formula; case; theory; remark; result
surface formed by adsorbing HBr on bare rutile TiO2(110) at an areal density of 3.5 nm⁻²; removal of one surface atom as H2O(g), 1.15 nm² cell; RPBE//r2SCAN+rVV10; "not checked against measurements; a rebuilt layer, which a real surface needn't reach; an upper bound; sensitive to the slab's thickness"; energy cost of removal at the easiest site found, with any ligands abstracted from the surface 0.60 eV
m-HfO2(001) on a-SiO2; "Hf atom (bonded to 6 O at 2.03 to 2.15 Å; 2.3 Å from the defect's centre; 6.2 Å into the monoclinic HfO2 from the other interface) at an O vacancy (charge +2; 5.9 Å into the monoclinic HfO2 from the interface) in a stack"; r2SCAN ΔSCF on HSE06 geometries; "atoms' shifts narrowly missed their lab check; one small model of the interface; the frozen core made Hf's shifts 21% too large in test molecules"; E_B(Hf 4f) − mean E_B(Hf 4f, interior of defect-free monoclinic HfO2) 0.48 eV
near-interface As vacancy at Al2O3 on cation-terminated In0.5Ga0.5As(001); 7.9 Å into the In0.5Ga0.5As from interface 1, the upper cation-terminated (001) face of In0.5Ga0.5As against Al2O3, at a site bonded to 2 Ga + 2 In, Fermi level at the VBM of In0.5Ga0.5As, against grey As; r2SCAN meta-GGA; "one site in one model; not converged with the cell's size; not checked against measurements"; formation energy (q = -1) 3.34 eV
sphalerite zinc telluride; Co at the Zn position, net spin 3 μB at charge 0 and 2 μB at charge -1; r2SCAN meta-GGA; such energies were too low in their lab check; "vertical emission energy for radiative electron capture at charge state 0 0.47 eV; vertical photoionization energy for electron emission from charge state -1 0.78 eV; vertical PL energy, valence band hole captured by the defect at q = -1 1.03 eV; vertical valence-band-to-defect transition energy, initial charge 0 1.33 eV"